{"compound": "the gas-phase dissociative electron attachment e⁻ + CH2=CMeCOOMe → CH3C(CH2)CO + OCH3⁻", "system": "parent molecule: methyl methacrylate", "method": "PBE0-D3(BJ)//ωB97X-D3(BJ)", "remark": "not checked against measurements", "thermochemical onset at 0 K [eV]": 2.67}
{"compound": "a-In-Zn-O (cation ratio In:Zn = 1:1)", "system": "In atom (bonded to 5 O at 2.08 to 2.18 Å), non-defective cell, melt-quench realization 2", "method": "LAK on r²SCAN geometries", "remark": "such values missed their lab check, which had only other elements; a learned potential made the glass; the sign means little, as η is near 1", "¹¹⁵In nuclear quadrupole coupling constant (C_Q) [MHz]": 181}
{"compound": "amorphous phase of HfAl2O5", "system": "sampled over 5 simulation boxes of 112 atoms", "method": "rev-vdW-DF2 on r²SCAN+rVV10 geometries", "remark": "a learned potential made the glass", "calculated median zone-center bandgap with tail states included [eV]": 3.98}
{"compound": "hydroxylated α-Al2O3(0001) surface with 15.3 bridging OH groups per nm²", "system": "surface O atom (bonded to 2 Al, and to Hf of the adsorbate; accepting an H bond from O; level with the adsorbate-free surface's top heavy atom) beside the adsorbed product of the step O-H* + Hf(OtBu)4 → O-Hf(OtBu)3* + tBuOH, at a coverage of 0.73/nm²", "method": "r²SCAN+rVV10", "remark": "the product may have lower forms", "minimum O–Al bond length [Å]": 1.80, "longest O-Al bond distance [Å]": 1.89, "surface–adsorbate O–Hf bond length [Å]": 2.07, "H-to-acceptor distance in the hydrogen bond received from oxygen [Å]": 2.24}
{"compound": "reaction Ta(CH3NCH2)(N(CH3)2)4* → Ta(N(CH3)2)4* + CH3NCH2* on Al-terminated Al3Ta(110)", "method": "harmonic transition-state theory on rev-vdW-DF2", "remark": "this method missed its lab check on barriers", "log10 of the forward rate constant in s⁻¹ at 200 °C": 3.6, "log10 of the forward rate constant in s⁻¹ at 300 °C": 5.4, "log10 of the forward rate constant in s⁻¹ at 400 °C": 6.8, "base-10 logarithm of the per-site reverse rate constant in s⁻¹ at 300 °C and unit coverages": -0.4}
{"compound": "(2×1) Si(100) with F on every dimer atom, one each", "system": "etch step (*O)2(*SiF)SiF + F(g) → (*O)(*SiF)SiF2 + *O• (F• breaking the Si-O back bond, from the Si side; O inserted in two of its back bonds), 1.18 nm² slab cell", "method": "r²SCAN+rVV10", "remark": "not checked against measurements; other bonds change too", "product energy with respect to the separated reactants [eV]": -4.49}
{"compound": "antipolar o-Hf0.5Zr0.5O2 (010) film (Pbca, freestanding, 5 cation layers thick)", "system": "10.0 x 5.2 x 5.1 Å reference cell for hkl, interleaved Hf and Zr planes, uncovered surfaces", "method": "r²SCAN+rVV10", "remark": "not checked against measurements", "E_surf (mean of both faces) [J m-2]": 2.08, "relative energy with the bulk monoclinic (P21/c) phase set to zero [meV per cation]": 681.8, "parent bulk phase energy with the monoclinic (P21/c) bulk set to zero [meV per cation]": 21.6, "magnitude of the vacuum potential step across the slab [eV]": 0.88}
{"compound": "hydroxylated monoclinic ZrO2(-111), with 4.5 bridging OH per nm²", "system": "reaction [C4H9S]* + Hf(NMe2)4 → NMe2* + [C4H9S]Hf(NMe2)3 (Hf(NMe2)4 = tetrakis(dimethylamido)hafnium) at a full inhibitor layer of butanethiol (bound by BuSH + OH* → C4H9S* + H2O; 3.0 per nm²), less one molecule per cell,, 1.33 nm² cell", "method": "ωB97M-V//r²SCAN+rVV10", "remark": "not checked against measurements", "reaction energy including product desorption, relative to the separated reactants [eV]": 0.82}
{"compound": "cubic BAs", "space_group": "F-43m", "system": "Mg dopant on a B site", "method": "HSE", "remark": "this charge state isn't settled", "nearest-neighbour Mg–As distance, charge state +1 [Å]": 2.33, "distance of the Mg atom from the lattice site, charge +1 [Å]": 0.10}
{"compound": "gaseous SnH3(OiPr)⁺", "system": "doublet, cation of: trihydrido(isopropoxo)tin", "method": "ωB97X-D3(BJ)", "r(Sn-H) (center to ligand) [Å]": 1.684, "Sn–O interatomic distance [Å]": 2.145, "minimum bond angle θ(H–Sn–H) [°]": 117, "largest angle subtended at Sn by two H atoms [°]": 119, "smallest hydrogen–tin–oxygen angle [°]": 97, "maximum H–Sn–O valence angle [°]": 100}
{"compound": "In2O3 (amorphous)", "system": "In atom (bonded to 6 O; 3.93 Å from the defect) at an O vacancy holding two H (charge 0; as two H on metals; the missing O was bonded to 4 In; nearest metals In at 2.0 Å, In at 2.1 Å, In at 2.9 Å, In at 3.2 Å and In at 3.6 Å)", "method": "r²SCAN", "remark": "not checked against measurements; a learned potential made the glass; the structure isn't a minimum in HSE06; with the core hole its sign may differ", "In 1s BE shift (initial state only) vs. mean In BE of the defect-free film [eV]": -0.01, "ΔEB(In 1s, initial state) with respect to the same site in the defect-free cell [eV]": -0.04}
{"compound": "elementary step SiF2CH3* + * → CH3* + SiF2* on Ru(0001)", "method": "rev-vdW-DF2", "remark": "this method missed its lab check", "activation energy (Ea) relative to the adsorbed reactant state [eV]": 0.27}